ordered Sn0.25Si0.25Ge0.5 (P3m1), at p = 1.5 GPa / r2SCAN / density of states within about 0.2 eV of the Fermi level 0.052 states/eV per atom
AuNb3 (P4/mmm) / LDA / density of states within about 0.2 eV of the Fermi level 0.940 states/eV per atom / mean Fermi velocity 3.667 10⁵ m/s
AlCoIrTi (F-43m), at p = 4 GPa / r2SCAN+rVV10 / density of states within about 0.2 eV of the Fermi level 0.265 states/eV per atom / mean Fermi velocity 4.613 10⁵ m/s / spin polarisation near the Fermi level 99.95 % / largest spin moment on one atom 1.252 μB
Hf2CS (R3m) / HSE06 (remark: doubtful: the average over energy may be far from the value at the Fermi level itself, and can even change the other way) / density of states within about 0.2 eV of the Fermi level 0.086 states/eV per atom
Ni3Sn-type lanthanum trialuminide (P63/mmc) / HISS (remark: doubtful) / density of states within about 0.2 eV of the Fermi level 0.267 states/eV per atom
AgTeF6 (Fm-3m) / r2SCAN / density of states within about 0.2 eV of the Fermi level 0.176 states/eV per atom
YMg5 (Cmmm), +1.2% shear deformation between [001] and [100] / PBEsol / density of states within about 0.2 eV of the Fermi level 0.603 states/eV per atom / energy relative to the unstrained cell 0.344 meV/atom / shear stress 0.393 GPa
AlPd7 (Fm-3m), keeping the Ag7Al lattice / r2SCAN+D3(BJ)-ATM / density of states within about 0.2 eV of the Fermi level 1.467 states/eV per atom
L12 Pd3Fe (Pm-3m) / LDA / density of states within about 0.2 eV of the Fermi level 1.134 states/eV per atom / spin polarisation near the Fermi level -55.69 % / largest spin moment on one atom 3.121 μB; vs measured: ordered moment 2.7 μB (Cu3Au type, for Fe)
Pr2LiS3H (Immm) / v2-sregTM / density of states within about 0.2 eV of the Fermi level 1.607 states/eV per atom / spin polarisation near the Fermi level 99.59 % / largest spin moment on one atom 1.932 μB
Ga2CuPdCa (I-4m2) / r2SCAN-L / density of states within about 0.2 eV of the Fermi level 0.443 states/eV per atom
TiN (titanium nitride) (P-62m) / PBEsol / density of states within about 0.2 eV of the Fermi level 0.859 states/eV per atom
ZrN (zirconium nitride) (P-62m), (0001) plane strained biaxially by +1.2% / PBEsol / density of states within about 0.2 eV of the Fermi level 0.678 states/eV per atom / energy relative to the unstrained cell 5.278 meV/atom / mean in-plane stress, positive in tension 5.412 GPa
RuCu3 (Pm-3m) / PBEsol (remark: doubtful) / density of states within about 0.2 eV of the Fermi level 0.940 states/eV per atom / mean Fermi velocity 2.667 10⁵ m/s
CuMo (P63/mmc) / HISS / density of states within about 0.2 eV of the Fermi level 0.700 states/eV per atom / mean Fermi velocity 3.783 10⁵ m/s
CuPdLa2Ge2 (P-6m2), uniaxial ε_[1-100] = +2.4%, ε_⊥ = 0 / HSE06 / density of states within about 0.2 eV of the Fermi level 0.373 states/eV per atom / energy relative to the unstrained cell 5.930 meV/atom / uniaxial stress, positive in tension 3.467 GPa
A15 Cr3Pt (Pm-3n) / r2SCAN+SOC / density of states within about 0.2 eV of the Fermi level 1.421 states/eV per atom
NbTaHfC3 (P3m1), (11-20) plane strained biaxially by -1.2% / r2SCAN / density of states within about 0.2 eV of the Fermi level 0.260 states/eV per atom / Drude plasma energy (mean over directions) 5.714 eV / resistivity times mean free path, ρλ (mean over directions) 11.65 10⁻¹⁶ Ω m² / energy relative to the unstrained cell 6.552 meV/atom / mean in-plane stress, positive in tension -7.934 GPa
Pt3BaGe2 (P6/mmm) / OFR2 (remark: doubtful) / density of states within about 0.2 eV of the Fermi level 0.590 states/eV per atom
BaCuGa (P4/nmm) / vdW-DF-C09 / density of states within about 0.2 eV of the Fermi level 0.771 states/eV per atom
WYF6 (Fm-3m) / PBEsol / density of states within about 0.2 eV of the Fermi level 1.583 states/eV per atom / shear modulus (Hill average) 24.38 GPa / Young's modulus (Hill average) 67.27 GPa / elastic constant C11 245.3 GPa / elastic constant C12 17.11 GPa / elastic constant C44 1.38 GPa
CuAl4 (I4/mmm) / LDA / density of states within about 0.2 eV of the Fermi level 0.346 states/eV per atom
LaZnGa3 (I4mm) / vdW-DF3-opt1 / density of states within about 0.2 eV of the Fermi level 0.252 states/eV per atom
Ru2CuAl3 (P4/mmm) / rMS-RPBEl / density of states within about 0.2 eV of the Fermi level 0.330 states/eV per atom
PdPtMn2 (P4/mmm) / HSE06 (remark: not the ground state) / density of states within about 0.2 eV of the Fermi level 0.300 states/eV per atom / spin polarisation near the Fermi level -19.47 % / shear modulus (Hill average) 52.63 GPa / Young's modulus (Hill average) 140.0 GPa / elastic constant C11 215.6 GPa / elastic constant C12 77.13 GPa
VBa2O4 (I4/mmm), (100) plane strained biaxially by +3% / vdW-DF2 / density of states within about 0.2 eV of the Fermi level 0.471 states/eV per atom / spin polarisation near the Fermi level 96.17 % / largest spin moment on one atom 0.916 μB
HfTa2NbC4 (Pmmm) / PBEsol / density of states within about 0.2 eV of the Fermi level 0.311 states/eV per atom / shear modulus (Hill average) 228.3 GPa / Young's modulus (Hill average) 551.5 GPa / Poisson's ratio (Hill average) 0.208 / longitudinal speed of sound in a polycrystal 7.011 km/s / transverse speed of sound in a polycrystal 4.259 km/s
RuNi2AgAl4 (P4/mmm) / HISS+SOC / density of states within about 0.2 eV of the Fermi level 0.334 states/eV per atom
HgSn2MgSe4 (P2/m) / LDA / density of states within about 0.2 eV of the Fermi level 0.228 states/eV per atom
PtCuMoW (Pmmm) / PBEsol / density of states within about 0.2 eV of the Fermi level 0.762 states/eV per atom / mean Fermi velocity 4.152 10⁵ m/s / shear modulus (Hill average) 99.15 GPa / Young's modulus (Hill average) 265.3 GPa / Poisson's ratio (Hill average) 0.338 / longitudinal speed of sound in a polycrystal 5.088 km/s
FeZn2Cu (P4/mmm) / PBEsol / density of states within about 0.2 eV of the Fermi level 0.429 states/eV per atom / mean Fermi velocity 5.270 10⁵ m/s / spin polarisation near the Fermi level -32.27 % / shear modulus (Hill average) 54.67 GPa / Young's modulus (Hill average) 146.0 GPa / elastic constant C11 278.1 GPa
Al2In2N3P (Pmm2) / LDA / density of states within about 0.2 eV of the Fermi level 0.079 states/eV per atom